Computed values

Task: estimate the revTPSS result for alpha-bismuth triborate [C2, #5].
Answer: enthalpy of formation -2.14 eV atom⁻¹